Computed values

At the DFT (LDA) level, Hg2CuAs2O8 in P-1 shows a maximum local spin moment of 0.000 μB.
According to HISS, VS2 (vanadium disulfide) in R3m (-1.2% uniaxial strain along [1-100]) has a maximum local spin moment of 1.114 μB.